transition-state theory on optB88-vdW//r²SCAN+rVV10 gives (cyclopentadienyl)tris(dimethylamido)hafnium adsorbed on a full inhibitor layer of aniline (bound by aniline → C6H6N* + ½ H2; 5.4 per nm²), less one molecule per cell, on bare Cu(111) (1.48 nm² cell) (remark: not checked against measurements; with estimated vibrations) a base-10 logarithm of the rate constant for desorption of the intact molecule in s⁻¹ at 150 °C of 10.6 and a base-10 logarithm of the rate constant for desorption of the intact molecule in s⁻¹ at 250 °C of 12.3.

HSE06 on r²SCAN geometries gives an O atom (bonded to 3 In and 1 Zn; 2.70 Å from the defect) at interstitial H (charge -1; as H on metal; nearest metals Zn at 1.7 Å, Zn at 1.8 Å, Zn at 1.9 Å, In at 3.3 Å and In at 3.3 Å) in amorphous In-Ga-Zn oxide (In:Ga:Zn = 5:1:3) (remark: such values missed their lab check; a learned potential made the glass; usually not the lowest form at this charge) a ¹⁷O C_Q of 2.32 MHz.

r²SCAN+rVV10 gives the reaction O-TiCl3* + H2O → O-TiCl2(OH)* + HCl (co-reactant's ligand exchange; following O-H* + TiCl4 → O-TiCl3* + HCl; the grafted Ti is bonded to one O and one OH of the surface) on amorphous InGaZnO4 with an areal OH density of 6.9 groups/nm² (1.16 nm² surface cell) (remark: this method missed its lab check on barriers; one patch of a glass that a learned potential made) a forward reaction barrier from the adsorbed state of 0.67 eV, a transition state energy with respect to the isolated reactants of -0.22 eV, an Ea,rev (from adsorbed products) of 0.19 eV and an overall kinetic barrier for reaction and desorption (largest cumulative climb between any state and a later one) of 0.89 eV.

r²SCAN+rVV10 predicts that rutile TiO2 with 1 Ge for Ti in 8 formula units ((110) film at -2% biaxial strain, space group C2/m) (remark: not checked against measurements; for one orientation of the dopants) has an O-projected weight of the valence band edge of 0.98, a Ti contribution to the conduction band minimum of 0.90 and an O contribution to the conduction band minimum of 0.08.

rev-vdW-DF2 with HSE06 band edges predicts that interstitial Na in ferroelectric LiTaO3 (R3c) (with the pure elements as reservoirs) (remark: a lower state may be missing; the guest may have taken a host atom's site; not checked against measurements) has a defect formation enthalpy with the Fermi energy at midgap of -1.18 eV and a thermodynamically stable charge state at EF = E_VBM + Eg/2 of 1 e.

BEEF-vdW on rescaled rev-vdW-DF2 geometries gives near-surface diffusion of atomic N into the Ru(10-10) slab (1.4 × 10¹⁴ N atoms/cm², migration from the most favorable site no deeper than 2.15 Å to the most favorable one 2.15–4.3 Å deep) an overall ΔE‡ (no ZPE correction) of 2.15 eV.

r²SCAN ΔSCF on r²SCAN+rVV10 geometries gives a Cl atom (bonded to Si of the surface) of reacted BCl3 (split into CH3BCl2 (with CH3 from the slab, with no bond to the surface) and Cl (on Si)) on (101) face of alpha-cristobalite SiO2 with 2.4 O-bound trimethylsilyl groups and 2.4 OH groups per square nanometre (adsorbed at an areal density of 0.61/nm²) (remark: its lab check passed, but had no case like this; one of several forms of this termination; other products may be lower) a BE(Cl 2p3/2) relative to E_vac of the surface prior to adsorption (single-line experimental calibration) of 204.44 eV.

r2SCAN meta-GGA gives Sn on Ni's site in NiAl (Pm-3m) a net Bader charge of tin of -1.26 e, an atomic magnetic moment of tin of 0.0 Bohr magnetons, a relaxation volume ΔV_rel of 14.9 Å³, a d_min(Sn-Al) of 2.67 Å and a d_min(Sn-Ni) of 2.83 Å.

HSE06 on r²SCAN geometries gives an O atom (bonded to 3 Ga at 1.84 to 2.01 Å) in am-Ga2O3 (quenched sample no. 2, free of defects) (remark: such values missed their lab check; a learned potential made the glass; the sign means little, as η is near 1) a ¹⁷O C_Q of 4.90 MHz.

HSE06 on r²SCAN geometries gives an O atom (bonded to 1 In and 3 Ga; 3.66 Å from the defect) at interstitial H (charge +1; as a hydroxyl; nearest metals Ga at 2.5 Å, Ga at 2.6 Å, In at 2.7 Å, Ga at 2.7 Å and In at 2.9 Å) in amorphous In-Ga oxide (In:Ga = 1:2) (remark: such values missed their lab check; a learned potential made the glass; includes a lasting rearrangement of the glass) a ¹⁷O C_Q of 4.18 MHz.

r²SCAN+rVV10//rev-vdW-DF2 predicts that an adlayer of atomic H on Mo(111) (1.2 nm² cell) (remark: at best metastable in rev-vdW-DF2) has a ΔEf per adsorbate at 23.3 nm^-2 vs. H2(g), mean of -0.41 eV.

HSE06 hybrid DFT gives a Cr substitutional on Hf in ferroelectric orthorhombic HfO2 (atoms exchanged with reservoirs of the pure elements) (remark: a hybrid suits this metal reservoir poorly; not checked against measurements) a defect formation enthalpy with the Fermi energy at midgap of 4.88 eV, a thermodynamically stable charge state at EF = E_VBM + Eg/2 of -1 e, an E_form at the VBM (q = +2) of 5.08 eV, an E_form at the VBM (q = +1) of 5.29 eV, an E_form at the VBM (q = 0) of 6.28 eV and an E_form at the VBM (q = -1) of 7.92 eV.

PBEsol on HSE06 geometries gives a P–H defect pair (P_Si–H_i) in beta-Si3N4 (P63/m) (charge -1, spin 1/2, about C1 symmetry, nucleus: Si with 4 N at 1.73 to 1.75 Å, 2.91 Å from the atom with the most spin) (remark: this charge is never the stable one) a net unpaired spin inside the atomic Voronoi polyhedron of 0.017 electrons.

harmonic transition-state theory on optB88-vdW//rev-vdW-DF2 gives *CH3C(C)NC → *CH2C(C)NC + *H on the Co/Si-terminated CoSi(100) facet (remark: the same calculation in rev-vdW-DF2 missed its lab check on barriers) a log10 k_fwd (s⁻¹) at 200 °C of 5.7, a log10 k_fwd (s⁻¹) at 300 °C of 6.9, a log10 k_fwd (s⁻¹) at 400 °C of 7.8 and a log10 of the backward rate constant in site⁻¹ s⁻¹ at 300 °C and unit coverages of 9.2.

rev-vdW-DF2 predicts that adsorbed CCC on Al-terminated Al3Ti(110) (remark: this method missed its lab check) has an E_f (vs. CH4(g), H2(g)) of 4.12 eV.

ωB97M-V//ωB97X-D3(BJ) predicts that gaseous AlCl(NHtBu) (name: (tert-butylamido)chloroaluminium) (remark: not checked against measurements) has an ionisation energy (vertical) of 7.80 eV, an IE_ad (rearranged cation structure) of 6.41 eV, a vertical electron affinity (VEA) of 1.29 eV, an EA_ad of 1.82 eV and an anion VDE of 2.25 eV.

RPA on r²SCAN's orbitals gives an Na atom inserted into amorphous Ta3N5 (defect charge +1, ensemble average over cells) (remark: not checked against measurements; a learned potential made the glass; from 1 of 2 cells) a change in the 10 Å migration barrier from the lowest site, relative to r2SCAN of -0.03 eV.

transition-state theory on r²SCAN+rVV10 gives the reaction [C6H5S]* + Ru(tmm)(CO)3 → [C6H5S]Ru(tmm)(CO)2* + CO (Ru(tmm)(CO)3 = tricarbonyl(trimethylenemethane)ruthenium) at a full inhibitor layer of benzenethiol (bound by PhSH → C6H5S* + ½ H2; 2.8 per nm²), less one molecule per cell, on clean TiN(100) surface (1.78 nm² supercell, gas pressure 10 Pa) (remark: not checked against measurements; an unconfirmed saddle; its electronic state is in doubt; with estimated vibrations) a log10 of the prefactor of the reaction from the adsorbed state in s⁻¹ at 250 °C of 13.1 and a log10 of the rate constant from the adsorbed state in s⁻¹ at 250 °C of -3.6.

optB88-vdW//PBE0-D3(BJ) predicts that the gas-phase reaction AlH2(MeCp) → AlH(MeCp) + H (remark: not checked against measurements) has a ΔHr(T = 298 K) of 326.8 kJ mol⁻¹.

r²SCAN+rVV10 predicts that the etch step (*Ge)2(*SiH)GeF + HF(g) → (*Ge)2GeF2 + *SiH2 (HF breaking the Ge-Si dimer bond) on H-terminated Si0.5Ge0.5(100)-(2×1) surface with one H per dimer atom (1.22 nm² surface cell) (remark: one random arrangement of the alloy) has an interatomic Ge-F distance in the activated complex (bond made by the reaction) of 2.17 Å, an interatomic Si-H distance in the activated complex (bond made by the reaction) of 2.07 Å, a F-H separation at the saddle point (bond broken in the reaction) of 1.01 Å, a Ge-Si separation at the saddle point (bond broken in the reaction) of 3.15 Å and a lower limit of the imaginary vibrational frequency at the transition state of 216 cm-1.

TASK predicts that an O vacancy near the interface in HfO2/SiO2/Si(001) (amorphous HfO2 side of the first SiO2/HfO2 boundary, interface 2, depth 3.5 Å, site coordinated to 3 Hf) (remark: one site in one model; one charge is only metastable; the defect moves or rebonds away from this site; a nearby site is lower; a lower state of another sort isn't counted; a lower structure may be missing; the same calculation in HSE06 missed its lab check) has an energy of the +2/+1 charge transition level above the valence-band maximum of silicon of 2.32 eV.

RPBE gives the C54 TiSi2(001) / 15.4 O atoms per nm² / bcc Mo(110) junction (layers listed bottom to top, 4:11 surface-cell match, strain up to 2%, close-packed rows of each crystal rotated 13° from those of the previous one, a < b < c setting) (remark: the same calculation in r2SCAN missed its lab check; an idealized interface; the parted faces rebuild; a lower structure may exist) a work of separation for the easiest cleavage plane of 0.35 J/m².

ωB97X-D3(BJ) gives the gas-phase reaction Ru(C2H5)Cp(CO)2 + cyclo[NHSiH2NHSiH2] → Ru(NHSiH2NHSiH2CH2CH3)Cp(CO)2 (second reactant: a molecular model of a silazane ring of two Si; surface modeled: silicon nitride) (remark: a structure keeps a stray imaginary mode) a molar activation entropy from infinitely separated reactants along the singlet reaction path at 1 bar and 298 K of -192.1 J/(mol K) and a zero-point vibrational energy contribution to the enthalpy of activation from separated reactants along the singlet path of 1.8 kJ mol⁻¹.

harmonic transition-state theory on RPBE//rev-vdW-DF2 gives the reaction cyclo[CH2CH2CH2CHCH]* → cyclo[CH2CH2CHCHCH]* + H* on Si-terminated tetragonal MoSi2(112) (remark: the surface itself rearranges) a log10 of the backward rate constant in site⁻¹ s⁻¹ at 300 °C and unit coverages of 7.3.